At the r2SCAN+rVV10 level, tetragonal (P4mm) BaTiO₃(001) sandwiched between short-circuited Ag(001) electrodes (16 cation planes thick, ending in TiO2 below and BaO above, fcc Ag strained to fit the film, abrupt single-domain model, polarized toward the top interface, reached by spontaneous reversal from the opposite polarity, at the interface that the polarization points away from) (remark: not checked against measurements) shows a surface density of contacts between the film's O and the electrode's Ag of 12.7 per nm², a closest O(film)···Ag(electrode) contact of 2.33 Å, a mean contact distance d(O_film–Ag_electrode) of 2.33 Å, a surface density of contacts between the film's Ti and the electrode's Ag of 25.4 per nm², a closest Ti(film)···Ag(electrode) contact of 3.19 Å and a mean contact distance d(Ti_film–Ag_electrode) of 3.19 Å.